Compound  System  Method  Remark  Result
H-covered amorphous InGaZnO₄ (5.2 H/nm², initially bare)  reaction 1/2 H2(g) → H(surface), 1.16 nm² cell  r2SCAN+rVV10  not checked against measurements; a rebuilt layer, which a real surface needn't reach; one patch of a glass that a learned potential made  mean reaction energy (from zero up to this coverage) -0.62 eV; mean reaction energy (from 3.4 per nm² up to this coverage) -0.18 eV
OH-covered m-HfO₂(001) with 7.6 nm⁻² bridge-bonded OH, after one-for-one Cl-for-OH exchange of 5.7 OH nm⁻²  reaction OH(surface) + HCl(g) → Cl(surface) + H2O(g), 1.05 nm² cell  HSE06//r2SCAN+rVV10  not checked against measurements  mean reaction energy (from zero up to this coverage) 0.07 eV; mean reaction energy (from 3.8 per nm² up to this coverage) 0.26 eV
AlN(10-10), with one F on each top Al and one H on each top N, after replacing 3.2 N per nm² by 3 F each  reaction N(surface) + 3/2 F2(g) → 3 F(surface) + 1/2 N2(g), 0.93 nm² cell  HSE06//r2SCAN+rVV10  not checked against measurements; a rebuilt layer, which a real surface needn't reach  mean reaction energy (from zero up to this coverage) -9.96 eV
H-covered TiN(100) at a coverage of 5.6 H atoms/nm², starting from the clean surface  reaction 1/2 H2(g) → H(surface), 0.71 nm² cell  RPBE//r2SCAN+rVV10  not checked against measurements; a rebuilt layer, which a real surface needn't reach  mean reaction energy (from zero up to this coverage) 0.22 eV; mean reaction energy (from 2.8 per nm² up to this coverage) 0.06 eV
F-covered Al(111) at a coverage of 29.0 F atoms/nm², starting from the clean surface  reaction HF(g) → F(surface) + 1/2 H2(g), 0.83 nm² cell  rev-vdW-DF2//r2SCAN+rVV10  r2SCAN+rVV10 missed its lab check; a rebuilt layer, which a real surface needn't reach  mean reaction energy (from zero up to this coverage) -1.97 eV
Si₀.₅Ge₀.₅(100)-2×1 with one H per dimer atom, post-replacement of 0.8 H/nm² with I  reaction H(surface) + 1/2 I2(g) → I(surface) + 1/2 H2(g), 1.23 nm² cell  rev-vdW-DF2//r2SCAN+rVV10  r2SCAN+rVV10 missed its lab check on metals; one random arrangement of the alloy  mean reaction energy (from zero up to this coverage) -1.04 eV
Si(100)-(2×1), with one H on each dimer atom, after replacing 6.8 H per nm² by Br  reaction H(surface) + HBr(g) → Br(surface) + H2(g), 1.18 nm² cell  rev-vdW-DF2//r2SCAN+rVV10  r2SCAN+rVV10 missed its lab check on metals  mean reaction energy (from zero up to this coverage) -0.85 eV; mean reaction energy (from 5.1 per nm² up to this coverage) -0.76 eV
rearranged form of fluorinated rutile TiO2(110), with terminal F and bridging F, after replacing 0.9 O per nm² by 2 F each  reaction O(surface) + 2 HF(g) → 2 F(surface) + H2O(g), 1.15 nm² cell  HSE06//r2SCAN+rVV10  not checked against measurements; sensitive to the slab's thickness  mean reaction energy (from zero up to this coverage) -0.89 eV
Cl-covered Ag(111) at a coverage of 20.8 Cl atoms/nm², starting from the clean surface  reaction 1/2 Cl2(g) → Cl(surface), 0.86 nm² cell  RPBE//r2SCAN+rVV10  r2SCAN+rVV10 missed its lab check; a rebuilt layer, which a real surface needn't reach  mean reaction energy (from zero up to this coverage) -0.81 eV; mean reaction energy (from 13.9 per nm² up to this coverage) -0.59 eV
initially bare GaN(10-10), after replacing 3.0 N per nm² by 3 Cl each  reaction N(surface) + 3 HCl(g) → 3 Cl(surface) + NH3(g), 0.99 nm² cell  HSE06//r2SCAN+rVV10  not checked against measurements; a rebuilt layer, which a real surface needn't reach  mean reaction energy (from zero up to this coverage) -3.38 eV; mean reaction energy (from 2.0 per nm² up to this coverage) -2.38 eV
H-covered InP(110) at a coverage of 5.4 H atoms/nm², starting from the clean surface  reaction H(g) → H(surface), 1.47 nm² cell  r2SCAN+rVV10  this method missed its lab check on metals  mean reaction energy (from zero up to this coverage) -2.55 eV
Cl-covered Mo(110) at a coverage of 1.2 Cl atoms/nm², starting from the clean surface  reaction 1/2 Cl2(g) → Cl(surface), 0.84 nm² cell  rev-vdW-DF2//r2SCAN+rVV10  r2SCAN+rVV10 missed its lab check  mean reaction energy (from zero up to this coverage) -3.01 eV
initially bare Ir(111), after adsorbing 15.7 S per nm²  reaction S(g) → S(surface), 0.76 nm² cell  RPBE//r2SCAN+rVV10  r2SCAN+rVV10 missed its lab check; a rebuilt layer, which a real surface needn't reach  mean reaction energy (from zero up to this coverage) -3.29 eV
initially clean Ge(100)-p(2×2) with buckled dimers after adsorption of 1.6 N atoms per nm²  reaction NH3(g) → N(surface) + 3/2 H2(g), 1.28 nm² cell  HSE06//r2SCAN+rVV10  r2SCAN+rVV10 missed its lab check on metals; a rebuilt layer, which a real surface needn't reach  mean reaction energy (from zero up to this coverage) 1.54 eV
initially bare Ru(0001), after adsorbing 7.9 Br per nm²  reaction HBr(g) → Br(surface) + 1/2 H2(g), 0.76 nm² cell  r2SCAN+rVV10  this method missed its lab check  mean reaction energy (from zero up to this coverage) -1.73 eV
rearranged form of amorphous Al2O3 with F, after replacing 0.9 O per nm² by 2 F each  reaction O(surface) + 2 HF(g) → 2 F(surface) + H2O(g), 1.11 nm² cell  RPBE//r2SCAN+rVV10  not checked against measurements; one patch of a glass that a learned potential made  mean reaction energy (from zero up to this coverage) -1.23 eV
Cl-covered Cu(100) at a coverage of 11.8 Cl atoms/nm², starting from the clean surface  reaction 1/2 Cl2(g) → Cl(surface), 1.01 nm² cell  RPBE//r2SCAN+rVV10  r2SCAN+rVV10 missed its lab check; a rebuilt layer, which a real surface needn't reach  mean reaction energy (from zero up to this coverage) -1.22 eV; mean reaction energy (from 7.9 per nm² up to this coverage) -0.59 eV
initially bare RuAl(110), after adsorbing 16.0 N per nm²  reaction N(g) → N(surface), 1.00 nm² cell  RPBE//r2SCAN+rVV10  r2SCAN+rVV10 missed its lab check; a rebuilt layer, which a real surface needn't reach; r2SCAN+rVV10's magnetism here may be an artefact  mean reaction energy (from zero up to this coverage) -4.93 eV
rearranged form of bare β-Si3N4(0001), after replacing 2 N by 3 O at 1.3 places per nm²  reaction 2 N(surface) + 3/2 O2(g) → 3 O(surface) + N2(g), 1.50 nm² cell  r2SCAN+rVV10  not checked against measurements; a rebuilt layer, which a real surface needn't reach; its edge-sharing tetrahedra may be unusually reactive  mean reaction energy (from zero up to this coverage) -10.72 eV
fluorinated rutile SnO₂(110) surface (4.7 terminal and 4.7 bridging F per nm²) after adsorption of 4.7 HF per nm²  reaction HF(g) → HF(surface, split or whole), 1.29 nm² cell  HSE06//r2SCAN+rVV10  not checked against measurements; a rebuilt layer, which a real surface needn't reach; sensitive to the slab's thickness  mean reaction energy (from zero up to this coverage) -0.41 eV; mean reaction energy (from 3.1 per nm² up to this coverage) -0.40 eV
fluorinated wurtzite ZnO(0001), with 5.6 bridging F per nm², after replacing 0.9 O per nm² by 2 F each  reaction O(surface) + F2(g) → 2 F(surface) + 1/2 O2(g), 1.08 nm² cell  r2SCAN+rVV10  not checked against measurements; a rebuilt layer, which a real surface needn't reach; the polar slab has an unscreened field  mean reaction energy (from zero up to this coverage) -5.10 eV
initially bare Pt(111), after adsorbing 3.7 H per nm²  reaction H(g) → H(surface), 0.80 nm² cell  RPBE//r2SCAN+rVV10  r2SCAN+rVV10 missed its lab check; r2SCAN+rVV10's magnetism here may be an artefact  mean reaction energy (from zero up to this coverage) -2.64 eV
α-quartz SiO2(0001) with 9.7 geminal silanols per nm², after adsorbing 2.8 HCl per nm²  reaction HCl(g) → HCl(surface, split or whole), 1.44 nm² cell  rev-vdW-DF2//r2SCAN+rVV10  not checked against measurements  mean reaction energy (from zero up to this coverage) -0.30 eV; mean reaction energy (from 1.4 per nm² up to this coverage) -0.30 eV
4H-SiC(0001), with one H on each top Si atom, after adsorbing 6.1 H per nm²  reaction 1/2 H2(g) → H(surface), 0.98 nm² cell  rev-vdW-DF2//r2SCAN+rVV10  r2SCAN+rVV10 missed its lab check on metals; a rebuilt layer, which a real surface needn't reach; on the hexagonally stacked one of this polytype's two terraces  mean reaction energy (from zero up to this coverage) 0.21 eV; mean reaction energy (from 4.1 per nm² up to this coverage) -0.25 eV